Calculated properties

- hexagonal Al3MnY3SiGe [P-6, hexagonal]: TM (remark: doubtful: it includes the strain energy of another functional's geometry) heat of formation -0.7 eV/atom
- tetragonal NiCo5Ir [I4mm, tetragonal], (100)-oriented surface, thickness t = 6.3 Å: MACE-MPA-0 (machine-learned potential) surface energy per unit area 2.5 J m⁻²
- hexagonal ordered WSe0.5Te1.5 [P-6m2, hexagonal], Fe_W defect (site 1 of 3), 1 out of 12: rVV10 M_tot per cell 2 μB, max. atomic spin moment ms 1.665 μB
- orthorhombic Sr2GeO4 [Ama2, orthorhombic], F_O defect (site 1 of 3), 1 out of 24: DFT-PBEsol theoretical widest DOS gap near the Fermi level EF 1.618 eV, theoretical energy gap between occupied and unoccupied states 0.632 eV
- tetragonal ordered W1.5Mo1.5Pt [P-4m2, tetragonal], V_Pt⁰ defect (next to 8 Mo and 4 W), 32-site supercell: DFT-PBEsol DOS near EF (about ±0.4 eV) 0.855 states/eV per atom
- monoclinic V5TaC6 [C2/m, monoclinic], (010)-oriented surface, thickness t = 13.3 Å: HSEsol electron work function 4.4 eV
- SrPdZn [Pnma]: optB88-vdW DOS near EF (about ±0.4 eV) 0.407 states/eV per atom
- tetragonal NiCo2 [I41/amd, tetragonal], (001)-oriented surface, thickness t = 10.3 Å: DFT-r2SCAN mean distance to the closest neighbouring atom 2.433 Å, extent of the slab's atomic coordinates along the surface normal 8.525 Å, min. internuclear distance 2.421 Å
- vacancy-ordered double perovskite Rb2PdBr6 [Fm-3m], (110) surface, 10.9 Å film: DFT-HSE06 surface energy per unit area 0.1 J m⁻²
- tetragonal In4AuCu [I422, tetragonal]: DFT-PBEsol DOS near EF (about ±0.4 eV) 0.345 states/eV per atom
- orthorhombic Al3Ni3Co [Imm2, orthorhombic]: BLYP (remark: doubtful: it includes the strain energy of another functional's geometry) heat of formation -0.4 eV/atom
- MoSi2-type AlAu2, Pb_Al defect, 1 out of 9: DFT-r2SCAN substitution energy E_sub 2.2 eV
- monoclinic Zn7Ir5Sr [C2, monoclinic], Ga_Zn defect (next to 4 Ir and 6 Zn), 1 out of 14: DFT-HSE06 substitution energy E_sub -0.5 eV
- Al3B2As5 [I-4m2], (100) surface, 3.7 Å film: HISS theoretical bandgap 2.4 eV
- half-Heusler BiPtCe: DFT-PBEsol (remark: doubtful) DOS near EF (about ±0.2 eV) 2.397 states/eV per atom
- tetragonal Hf2Ge [I4/mcm, tetragonal], (101)-oriented surface, thickness t = 8.2 Å: SevenNet-0 (machine-learned potential) surface energy per unit area 1.8 J m⁻²
- monoclinic CuMg3Sr [P21/m, monoclinic], V_Sr⁰ defect, 60 atoms per supercell, pure elements as reference: DFT-PBEsol defect formation energy 1.9 eV
- Sc3Pd2In3 [P-62m], (10-10) surface, 12.8 Å film: DFT-PBEsol surface energy per unit area 1.6 J m⁻²
- rhombohedral ordered Ca2NCl0.5I0.5 [R-3m, rhombohedral], (11-20)-oriented surface, thickness t = 3.7 Å: r2SCAN+SOC (remark: doubtful: it includes the strain energy of another functional's geometry) surface energy per unit area 0.6 J m⁻²
- trigonal MoW5N6 [P3m1, trigonal], Ta_W defect (site 5 of 5), 1 out of 20: DFT-HSE06 DOS near EF (about ±0.4 eV) 0.533 states/eV per atom
- hexagonal AlCo6Ta [P-6m2, hexagonal], H_i⁰ defect, 24-site supercell: AM05 DOS near EF (about ±0.4 eV) 1.236 states/eV per atom, electron spin polarization in an energy window around EF -46.68 %, M_tot per cell 15.88 μB, max. atomic spin moment ms 1.036 μB
- tetragonal Zn8Pd6MnTi [I4/mmm, tetragonal]: DFT-r2SCAN (remark: doubtful) theoretical bandgap 0.0 eV
- cubic CuAuBa2 [Fm-3m, cubic], (110)-oriented surface, thickness t = 5.5 Å: v2-sregTM electron work function 2.3 eV
- tetragonal ZrTiCrN3 [I4mm, tetragonal], (110)-oriented surface, thickness t = 4.3 Å: DFT-r2SCAN magnetization M 0.5 μB per atom
- tetragonal ordered In0.5Ga0.25Al0.25As [I-42m, tetragonal], Sn_Ga defect, 1 out of 5: r2SCAN+rVV10 (remark: doubtful) substitution energy E_sub 1.2 eV
- hexagonal Al5Mn [P6322, hexagonal], (10-10)-oriented surface, thickness t = 8.2 Å: DFT-r2SCAN (remark: doubtful) theoretical bandgap 0.0 eV
- WTa4Se10, freestanding sheet: vdW-DF2 DOS near EF (about ±0.4 eV) 0.483 states/eV per atom
- monoclinic PbSrBaS4 [P21/m, monoclinic]: mBJ theoretical bandgap 1.9 eV
- LaLuNi2Sn [Cmmm]: PET-OMat-S (machine-learned potential) heat of formation -0.6 eV/atom
- tetragonal Pd5Ti3 [P4/mmm, tetragonal], In_Ti defect (next to 9 Pd and 5 Ti), with 16.7% indium: LAK DOS near EF (about ±0.4 eV) 0.599 states/eV per atom
- tetragonal Pd14MnHf [P4/mmm, tetragonal], Mn_Pd⁰ defect (site 2 of 5), 32 atoms per supercell, pure elements as reference: DFT-r2SCAN (remark: doubtful: it includes the strain energy of another functional's geometry) defect formation energy -1.2 eV
- monoclinic TiSc4O4Se4 [C2/m, monoclinic], (001)-oriented surface, thickness t = 16.2 Å: HSEsol electron work function 5.2 eV